Calculated properties

compound, space group, method, result
PuLu₂O₆, "Immm, no. 71", HSE06, "calculated smallest direct band-gap energy E_g,dir 1.85 eV"
stillwellite-type BaBPO₅, -, HSE06, "calculated smallest direct band-gap energy E_g,dir 7.53 eV; calculated band gap with SOC 7.53 eV"
MnKHP₃O₁₀, "P1̄, no. 2", r2SCAN+U, "calculated smallest direct band-gap energy E_g,dir 1.53 eV"
TeSe₂, "C2, no. 5", HSE06, "calculated smallest direct band-gap energy E_g,dir 1.25 eV; calculated band gap with SOC 1.09 eV; calculated smallest same-k valence-to-conduction gap with SOC 1.10 eV"